Computed values

formula	case	theory	result
BO adsorbed on Ru(0001)	-	rev-vdW-DF2	net Bader charge of the adsorbate -0.38 e; ΔΦ upon adsorption (1 adsorbate per 1.02 nm²) 0.27 eV; highest harmonic vibrational frequency of the adsorbate 1515 cm⁻¹
MoOBr2 adsorbed on Mo(110) already carrying 8.0 O adatoms per square nanometre	periodic surface cell of 1.12 square nanometres	rev-vdW-DF2	net Bader charge of the adsorbate -0.94 e; change in surface work function after adsorption -0.13 eV; highest harmonic vibrational frequency of the adsorbate 710 cm⁻¹